According to r2SCAN+rVV10, K2SnAs2S6 (#147) (for T = 300 K) has an intragrain lattice thermal conductivity along a for a grain size of 100 nm of 1.6 W/(m K), an intragranular κ_lat along the b axis (grain size 100 nm) of 1.6 W/(m K) and an intragranular κ_lat along the c axis (grain size 100 nm) of 0.66 W/(m K).

At the r²SCAN level, La3NiInS7 (#173) (for T = 600 K) shows an intragrain lattice thermal conductivity along a for a grain size of 100 nm of 0.56 W/(m K), an intragranular κ_lat along the b axis (grain size 100 nm) of 0.56 W/(m K) and an intragranular κ_lat along the c axis (grain size 100 nm) of 0.81 W/(m K).